Calculated properties

clean ruthenium (0001) surface, reaction AlEt3 → AlEt2* + Et* (AlEt3 = triethylaluminium) at a full inhibitor layer of aniline (bound by aniline → C6H6N* + ½ H2; 1.9 per nm²), 1.57 nm² surface unit cell, gas-phase pressure of 10 Pa by transition-state theory on rev-vdW-DF2//r2SCAN+rVV10 (remark: not checked against measurements; from a constrained structure, not a true saddle; with estimated vibrations) → log10 of the net turnover frequency in s⁻¹ at 150 °C, neglecting competing reactions 4.3, log10 of the net turnover frequency in s⁻¹ at 250 °C, neglecting competing reactions 4.3, log10 of the net turnover frequency in s⁻¹ at 350 °C, neglecting competing reactions 2.4